DFT results

4H-SiC (P63mc), P on Si's site next to vanadium (V, which isn't a vacancy) on Si's site, in its lowest form at each charge
functional: HSE06
remark: not checked against measurements
defect relaxation volume for q = 0: 3.2 Å^3
biaxial strain coefficient of the formation energy, (001) plane, tensile strain positive, charge state q = 0: -123 meV/%
rate of change of the formation energy with uniaxial-stress tensile strain along [100], q = 0, lowest value over orientations: -65 meV/%
strain derivative of the defect formation energy for uniaxial stress along [100] (tensile strain positive), charge state 0, maximum over defect orientations: -37 meV/%

wurtzite GaN (P63mc), Ca on Ga's site next to Mn on Ga's site, in its lowest form at each charge
functional: DD-r2SCAN
remark: not checked against measurements
defect relaxation volume for q = 0: 10.0 Å^3
biaxial strain coefficient of the formation energy, (001) plane, tensile strain positive, charge state q = 0: -276 meV/%
rate of change of the formation energy with uniaxial-stress tensile strain along [100], q = 0, lowest value over orientations: -123 meV/%
strain derivative of the defect formation energy for uniaxial stress along [100] (tensile strain positive), charge state 0, maximum over defect orientations: -78 meV/%

HfO2 (Pca21), Sc on Hf's site next to a vacancy of O, in its lowest form at each charge
functional: DD-r2SCAN
remark: not checked against measurements
V_rel (q = +1, EF = VBM): 0.3 Å^3
relaxation volume for q = +1, EF at the CBM: 2.2 Å^3
dΔE_f/dε for (001) in-plane biaxial strain (positive in tension), q = +1, εF = 0 at the VBM: 49 meV/%
strain derivative of the defect formation energy under uniaxial tension along [100], charge state +1, Fermi level at the VBM: 11 meV/%

cubic GaAs, complex of N at the As position and Si at the Ga position, charge-state-specific ground-state geometry
functional: r²SCAN
V_rel (q = -1, EF = VBM): -24.2 Å^3
relaxation volume for q = -1, EF at the CBM: -41.9 Å^3
(dE_f/dε_∥)_min over orientations, (001) biaxial strain, tension positive, q = -1, EF = E_VBM: 98 meV/%
max. slope of formation energy vs. (001) biaxial tensile strain across orientational variants of the defect, q = -1, EF = VBM: 180 meV/%
minimum ∂E_form/∂ε over orientations, uniaxial tension along [110] with lateral relaxation, charge state -1, Fermi level at Ev: -27 meV/%
formation energy change per unit tensile strain under [110] uniaxial stress, highest value over orientations, q = -1, EF at the valence band maximum: 124 meV/%

HfSiO4 (I4_1/amd, No. 141), complex of F at the O position and Y at the Hf position, charge-state-specific ground-state geometry
functional: r²SCAN
remark: not checked against measurements
defect relaxation volume for q = 0: 8.7 Å^3
biaxial strain coefficient of the formation energy, (001) plane, tensile strain positive, charge state q = 0: -160 meV/%
rate of change of the formation energy with uniaxial-stress tensile strain along [100], q = 0, lowest value over orientations: -91 meV/%
strain derivative of the defect formation energy for uniaxial stress along [100] (tensile strain positive), charge state 0, maximum over defect orientations: -61 meV/%

alpha-Al2O3 (R-3c), Ca on Al's site next to Zr on Al's site, in its lowest form at each charge
functional: DD-r2SCAN
remark: not checked against measurements
V_rel (q = +1, EF = VBM): 23.1 Å^3
relaxation volume for q = +1, EF at the CBM: 31.2 Å^3